Calculations on the (10-10) surface of Sc2RhGa3 (P63/mmc) (4.5 Å film) with r2SCAN+rVV10 yield a N(E) within ~0.2 eV of E$_{F}$ of 0.705 states/eV per atom.
Calculations on a neutral O-site vacancy (V$_\text{O}$) in Rb$_{2}$Zn$_{2}$OS$_{2}$ (No. 12) (28-atom simulation cell, with respect to the elemental phases) with r²SCAN yield an E$_{f}$ of 4.25 eV.
With r²SCAN, we obtain for Hf replacing Sc (Hf$_\text{Sc}$) in Sc$_{4}$Zr (No. 12) (substituted fraction x = 1/24) a unit-cell parameter a of 10.28 Å, a cell length b of 4.581 Å, a unit-cell parameter c of 7.282 Å, an average bond length at the dopant site (12 nearest neighbors) of 3.212 Å and a lattice volume change on a per-atom basis of -0.406 %.
With PBEsol, we obtain for Rh$_{4}$CuNiAl$_{6}$ (No. 12) a Voigt–Reuss–Hill shear modulus of 70.90 GPa, a polycrystalline Young's modulus (Hill) of 188.9 GPa, an ω$_{max}$(Γ) of the simulation cell of 367.4 cm⁻¹, a formation energy referenced to the Cmmm phases of Rh$_{2}$CuAl$_{3}$ and Rh$_{2}$NiAl$_{3}$ of 1.855 meV/atom, a Poisson's ratio (Voigt–Reuss–Hill average) of 0.332 and a longitudinal sound velocity v$_{l}$ (polycrystalline) of 6.160 km s⁻¹.